First-principles data

Within DFT-r2SCAN, Ga₄Pd₁₃Y₆ (Im3̄m) is found to have a permittivity at 633 nm (ε1) of -2.8 and a permittivity at 633 nm (ε2) of 14.
Pt₃RhTa (C2/c) was studied in DFT-r2SCAN, where its permittivity at 633 nm (ε1) equals 3.8 and its permittivity at 633 nm (ε2) equals 26.
Within DFT-r2SCAN, Ca₆InZn₅ (Cmmm) is found to have a permittivity at 633 nm (ε1) of -2.3 and a permittivity at 633 nm (ε2) of 9.5.
RhTe (P21/c) was studied in DFT-r2SCAN, where its permittivity at 633 nm (ε1) equals 1.2 and its permittivity at 633 nm (ε2) equals 23.
Within DFT-r2SCAN, B₄Ni₂Ti (Immm) is found to have a permittivity at 633 nm (ε1) of -3.6 and a permittivity at 633 nm (ε2) of 25.
Within DFT-r2SCAN, NiTe (R3m) is found to have a permittivity at 633 nm (ε1) of -7.4 and a permittivity at 633 nm (ε2) of 19.
Within DFT-r2SCAN, CrTc₅Ti₄ (P4/mmm) is found to have a permittivity at 633 nm (ε1) of 0.41 and a permittivity at 633 nm (ε2) of 24.
AgAu2Te4 (I41/a) was studied in r2SCAN+rVV10, where its permittivity at 633 nm (ε1) equals 3.0 and its permittivity at 633 nm (ε2) equals 21.
Within DFT-r2SCAN, Au₂Ga₄Zr₃ (C2/m) is found to have a permittivity at 633 nm (ε1) of 3.9 and a permittivity at 633 nm (ε2) of 20.
Within r2SCAN+rVV10, InLa₂NSr (P4/mmm) is found to have a permittivity at 633 nm (ε1) of 3.1 and a permittivity at 633 nm (ε2) of 19.
Y3Pd3In2Sn (Amm2) was studied in DFT-r2SCAN, where its permittivity at 633 nm (ε1) equals 3.3 and its permittivity at 633 nm (ε2) equals 18.
Sr2MgPd4As3 (P-4m2) was studied in DFT-r2SCAN, where its permittivity at 633 nm (ε1) equals -4.4 and its permittivity at 633 nm (ε2) equals 11.
LaIr3P (I4mm) was studied in DFT-r2SCAN, where its permittivity at 633 nm (ε1) equals -2.3 and its permittivity at 633 nm (ε2) equals 24.
PoTi (P6₃/mmc) was studied in DFT-r2SCAN, where its permittivity at 633 nm (ε1) equals 7.2 and its permittivity at 633 nm (ε2) equals 7.6.
Within DFT-r2SCAN, W4SiB (P4/mcc) is found to have a permittivity at 633 nm (ε1) of 4.5 and a permittivity at 633 nm (ε2) of 23.
Co₂Mn₃ (R3̄m) was studied in DFT-r2SCAN, where its permittivity at 633 nm (ε1) equals 5.1 and its permittivity at 633 nm (ε2) equals 27.